Computed values

PET-MAD-S 1.6 (machine-learned potential) run on trigonal ordered W0.5Mo0.5N [P3m1, No. 156], V_W[0] (site 1 of 2), 32-atom cell, from the pure elements finished: E_form = -0.68 eV
MACE-MPA-0+D3(BJ) (machine-learned potential) run on In2B2AsP3 [Pm] finished: bulk modulus B0 = 77 GPa
LDA run on MgPd, (110)-oriented film, about 9 Å thick, with Al for the outermost Mg (remark: doubtful) finished: density of states within about 0.2 eV of the Fermi energy = 0.477 states/eV per atom
PET-OMat-S (machine-learned potential) run on orthorhombic Ni2GaSb [Pmn2_1, No. 31] finished: bulk modulus B0 = 98 GPa
PBE run on trigonal ordered Cd0.5Zn0.5O [P3m1, No. 156], V_O[0] (next to 1 Cd and 3 Zn), 36-atom cell finished: calculated width of the largest electronic gap close to EF = 0.709 eV, calculated energy separation between the highest filled and lowest empty states = 0.709 eV
PBE run on Au, (111) film, about 12 Å thick finished: density of states within about 0.2 eV of the Fermi energy = 0.298 states/eV per atom
r²SCAN run on (11-20)-oriented hexagonal LiNbO2 surface [P6_3/mmc, No. 194], 4.3 Å film finished: calculated lowest direct band-gap energy E_dir = 0.415 eV
LDA run on trigonal TiMo3N4 [P-3m1, No. 164], S_N (next to 3 Mo and 3 Ti), 25% S finished: unit-cell parameter a = 2.884 angstrom, c lattice constant = 11.74 angstrom, average distance from the dopant site to its 6 nearest neighbors = 2.406 angstrom, ΔV/V (per-atom volumes) = 10.29 %